compound	space group	case	theory	result
CdZnSb4	P212121	-	r²SCAN	K0 41 GPa
Y₂Cu₂O₅	Pnma, orthorhombic	-	r²SCAN+U	thermal-conductivity-weighted median phonon mean free path Λ50 at 300 K (Boltzmann transport, r2SCAN with Hubbard U) 76.4 nm; r2SCAN+U BTE 4ph share of heat-carrying phonon scattering at T = 300 K 5.0 %
tetragonal zinc orthotitanate(103)	-	-	r²SCAN	specific surface energy 1.2 J/m^2
gadolinium pyrosilicate	P1̄, triclinic	-	Boltzmann equation in the hybrid HSE06	relative weight of the Wigner coherence term in κ_lat at 300 K (BTE with the HSE06 hybrid functional) 27.32 %; HSE06 average phonon linewidth-to-frequency ratio at 300 K 2.3 %
Sc₂IrZn	Fm3̄m, cubic	-	r²SCAN	phonon-limited resistivity at 300 K along the most conductive direction (r2SCAN) 17.28 μΩ cm; maximum-to-minimum directional resistivity ratio from the r²SCAN functional 1.00; electrical resistivity due to phonon scattering at 77 K, calculated with Ziman's formula and the r2SCAN functional 3.04 μΩ cm; phonon-limited temperature coefficient of resistivity α (r2SCAN, 300 K) 0.359 % per K; τ_Drude (300 K, r2SCAN) 12.0 fs; intraband plasma energy at the r2SCAN level 4.86 eV
Ta₂NbNi₂RuB₄	Pmm2, orthorhombic	spin-orbit: if heavy	Eliashberg theory (on r²SCAN's linear response, with PBEsol's spin-orbit correction)	r2SCAN superconducting coherence length in the clean limit, including any spin-orbit correction 13 nm; r2SCAN Fermi-surface spread of the superconducting gap Δk, including any spin-orbit correction 77 %; r2SCAN λ⟨ω²⟩ with spin-orbit correction where applied 767 meV²
Cu₂SiTe₃	Cmc2₁, orthorhombic	-	HSE06	computed smallest valence-to-conduction band separation at the same k-point 1.36 eV
Th₃As₄	I4̄3d, cubic	temperature: 300, mass of: As, mass: 12.0	Boltzmann equation in r²SCAN, with As's mass set to 12	r2SCAN Boltzmann-transport lattice thermal conductivity κ_lat at 300 K, averaged over x, y and z, with the mass of one element artificially changed 4.27 W m⁻¹ K⁻¹; largest principal value of the r2SCAN BTE lattice thermal conductivity tensor at 300 K with the mass of one element artificially altered 4.27 W m⁻¹ K⁻¹; minimum over directions of the lattice thermal conductivity κl at 300 K from r2SCAN Boltzmann transport with mass substitution on one element 4.27 W m⁻¹ K⁻¹; r2SCAN-BTE phonon thermal conductivity anisotropy factor (highest/lowest direction) at 300 K after changing the atomic mass of one element 1.00; isotopically pure average lattice thermal conductivity at 300 K (r2SCAN, BTE, one element's mass changed) 4.27 W m⁻¹ K⁻¹; mean fractional linewidth ⟨Γ/ω⟩ at T = 300 K from the phonon BTE (r2SCAN, one element assigned a different mass) 2.11 %
PbNb2O6	P-3	-	G0W0 from r²SCAN	hole complexity factor (G0W0) 1.0; G0W0 hole effective mass along the lightest direction 0.66 mₑ; maximum directional hole effective mass (G₀W₀) 0.80 mₑ; assured hole complexity factor (G0W0) 1.0; assured hole DOS mass mdh from single-shot GW 0.73 mₑ
LuTaP₂(112̄2)	P6₃/mmc, hexagonal	-	r²SCAN	specific surface energy 1.7 J/m^2
strontium peroxide	Cmce, orthorhombic	temperature: 600, bands: hse06, doping: 21	Boltzmann transport at a constant relaxation time (r²SCAN's bands fitted to HSE06's, with spin-orbit coupling)	n-type Seebeck coefficient S (CRTA, n = 10²¹ cm⁻³, T = 600 K) -246 μV K⁻¹; electron conductivity effective mass at n = 10²¹ cm⁻³ and 600 K 1.27 mₑ; n-type Fermi surface complexity factor Nv*K* (10²¹ cm⁻³, 600 K) 13.2; doping-optimized n-type power factor at 600 K for a 10 fs scattering time 134.5 μW/(cm K²); (S²σ)_max for electron doping along the highest-PF axis (CRTA, τ = 10 fs, T = 600 K) 368.2 μW/(cm K²); thermoelectric power factor (PF) anisotropy ratio, best/worst axis, with electron doping optimized for the best axis (T = 600 K) 30.8
Ni₂MnO₄	Cmmm, orthorhombic	-	r²SCAN+U, by a search for non-collinear orders	total magnetic moment allowing for noncollinear order 0.00 μB per formula unit
Bi₂PTe₃IBr₂	Cm, monoclinic	-	HSE06 with spin-orbit coupling	HSE06+SOC band gap 0.50 eV; VBM spin splitting (HSE06) 181 meV; VBM k-linear spin-splitting strength (HSE06+SOC) 2.22 eV Å; HSE06 Rashba fraction of the VBM spin texture 98 %; proportion of spin along one axis at the top of the valence band (HSE06 functional) 61 %; overall uniaxial spin fraction at the valence band maximum in HSE06 59 %
Bi₂SnS₄	Pnma, orthorhombic	-	r²SCAN	density 6.05 g cm⁻³; decomposition energy (negative if stable) 22 meV/atom; E_coh per atom 3.23 eV atom⁻¹
CdIn₄P₄Se	R3m, rhombohedral	temperature: 300	r²SCAN+rVV10	c-axis κ_lat at 300 K from first-principles Boltzmann transport (r²SCAN) 8.35 W m⁻¹ K⁻¹
beta-K2SO4-type barium orthosilicate(011)	-	-	r²SCAN	specific surface energy 0.8 J/m^2
RhB	P-6m2	(10-10) surface	r²SCAN	specific surface energy 1.7 J/m^2
KNaBa2Mg2Ga2Se8	P-4	-	r²SCAN	ΔHf -1.5 eV atom⁻¹
cobalt rhodite	Pnma, orthorhombic	-	r²SCAN+U	ΔHf -1.0 eV atom⁻¹
TlCuCd₂Sb₂Se₄S₂	I4̄2m, tetragonal	temperature: 300	HSE06	highest principal lattice thermal conductivity at 300 K from the Peierls–Boltzmann equation with the HSE06 hybrid functional 0.31 W m⁻¹ K⁻¹; HSE06-BTE average κ_lat at 300 K with no isotope scattering 0.28 W m⁻¹ K⁻¹; relative weight of the four-phonon channel in the scattering of phonons that carry heat, from HSE06-based Boltzmann transport at 300 K 27.9 %; Λ50 at 300 K (phonon BTE, HSE06) 1.7 nm; κph(300 K) along a from HSE06 Boltzmann transport calculations 0.27 W m⁻¹ K⁻¹; BTE-calculated LTC along the b axis at 300 K using HSE06 0.27 W m⁻¹ K⁻¹
ScGeSb	P4/nmm	-	r²SCAN+rVV10	ΔHf -0.6 eV atom⁻¹
Zn₄In₅RhV₂O₁₈	C2/m, monoclinic	-	HSE06	frequency of the highest optical mode at Γ calculated with the HSE06 hybrid functional, neglecting LO–TO splitting 860 cm⁻¹; HSE06 differential Raman cross section per unit volume of the most intense peak above 50 cm⁻¹ 413.7 10⁻⁹ per cm and steradian; HSE06-calculated total Raman efficiency S_tot for shifts above 50 cm⁻¹ without LO lines 899.5 10⁻⁹ per cm and steradian; strongest-peak-to-total Raman area ratio A_peak/A_total (HSE06) 46 %; dominant Raman peak frequency from the HSE06 hybrid functional 860 cm⁻¹
NiW₂S₆	P3̄m1, trigonal	-	HSE06	computed electronic band gap 0.4 eV
Gd3O3N	I4132	-	r²SCAN	volume per atom 17 Å³/atom
PbCu₃Ti₂O₇(112̄2)	P6₃/mcm, hexagonal	-	r²SCAN	specific surface energy 0.2 J/m^2
MgGeTe₂	P3m1, trigonal	-	r²SCANh	computed electronic band gap 2.1 eV
calcium titanate(21̄1̄3)	R3̄, rhombohedral	-	r²SCAN	specific surface energy 1.0 J/m^2
Sc₁₂Ti₅N₁₈	P1̄, triclinic	double counting: following, bands: r2scan, kelvin: 600, wavelength: 5000	r²SCAN+DMFT at 600 K with no U on the anions	energy gap of the paramagnetic phase in the DMFT optical-response calculation 0.0 eV; 5000 nm optical reflectivity within DMFT 92 %; α_DMFT(λ = 5000 nm) 29.4 per μm; ratio of DMFT to DFT optical spectral weight up to 0.5 eV 101 %; α_sol (flat surface, DMFT) 69 %; DMFT-calculated visible light transmission (VLT) through a 10 nm metal layer 62 %
Mg₂ZnF₆	P4₂/mnm, tetragonal	temperature: 300	Boltzmann equation in the hybrid HSE06	directionally averaged HSE06 κL at 300 K 8.4 W m⁻¹ K⁻¹; HSE06-BTE phonon thermal conductivity at 300 K, minimised over all directions 7.97 W m⁻¹ K⁻¹; ratio of maximum to minimum directional lattice thermal conductivity at 300 K from the Boltzmann transport equation with HSE06 1.17; mean frequency-normalised phonon linewidth at 300 K from HSE06 Boltzmann transport 1.96 %; relative weight of the Wigner coherence term in κ_lat at 300 K (BTE with the HSE06 hybrid functional) 8.39 %
CuAu-type MgIn(100)	-	-	r²SCAN	specific surface energy 0.6 J/m^2
Ti₄Rh₃	R3̄, rhombohedral	-	r²SCAN	ΔHf -0.7 eV atom⁻¹
Hf2Ni	I4/mcm	-	r²SCAN	ΔHf -0.3 eV atom⁻¹